Simulation summary

When a neutral thallium-on-samarium antisite in TlSmS2 (space group R-3m) (cell size N_atoms = 28) is calculated with r²SCAN (remark: doubtful: the cells may be in different spin or electronic states, so their differences needn't come from the stated change), the mean density of states in a window of roughly ±0.4 eV centred on E_F is 0.420 states/eV per atom and the electron spin polarization in an energy window around E_F is 79.61 %. We ran MS-PBEl on a tantalum-on-niobium substitution (site 1 of 2) in Mo4Nb3Ti (space group Pmmm) (1 in every 12 substituted) (remark: doubtful: it includes the strain energy of another functional's geometry) and found that its substitution energy is -0.1 eV. When the (10-10) SnPd surface (space group P63/mmc) (t_film = 7.1 Å) is calculated with r²SCAN, the vacuum work function is 4.3 eV. We ran LDA on a neutral calcium-on-chromium antisite in CrCaP2O7 (space group P-1) (cell size N_atoms = 44) (remark: not the ground state) and found that its total spin moment per cell is 12 μ_B and its largest on-site spin moment is 3.971 μ_B. When the (100) MoWC2 surface (space group Imm2) (t_film = 4.3 Å) is calculated with r²SCAN, the surface energy is 3.8 J m⁻². When the (10-10) Sn3Ni2RhLa3 surface (space group P-62m) (t_film = 12.8 Å) is calculated with PBEsol, the mean density of states in a window of roughly ±0.2 eV centred on E_F is 0.580 states/eV per atom. When a neutral gallium-on-nickel antisite (site 3 of 5) in GaNi14Cr (space group P4/mmm) (cell size N_atoms = 32) is calculated with PBEsol, the mean density of states in a window of roughly ±0.4 eV centred on E_F is 1.456 states/eV per atom, the electron spin polarization in an energy window around E_F is -15.91 %, the total spin moment per cell is 7.741 μ_B and the largest on-site spin moment is 0.782 μ_B. We ran MACE-MPA-0+D3(BJ) (machine-learned potential) on the (010) surface of CuBiS2 (space group Fdd2) (9.7 Å film) (remark: doubtful: the cells may differ in a second way, such as a distortion that only some of them made, so their differences needn't come from the stated change) and found that its surface energy is 0.4 J m⁻². We ran HSE06 on Mg2KCsSb2 (space group P4mm) and found that its lattice parameter a is 4.871 Å, its unit-cell parameter c is 8.874 Å, its D_calc is 3.661 g cm⁻³, its average nearest-neighbour interatomic distance is 3.190 Å and its mean bond length at the Sb site for 4-fold coordination is 2.930 Å. When Ni3Ti2 (space group Cmcm) is calculated with LDA, the mean density of states in a window of roughly ±0.4 eV centred on E_F is 0.844 states/eV per atom. We ran PBEsol on a zinc-on-silicon substitution in hexagonal YSi2 (1 in every 16 substituted) and found that its mean density of states in a window of roughly ±0.4 eV centred on E_F is 0.483 states/eV per atom. We ran r²SCAN on AgNiCoSb4 (space group C2/m) and found that its computed band gap is 0.0 eV.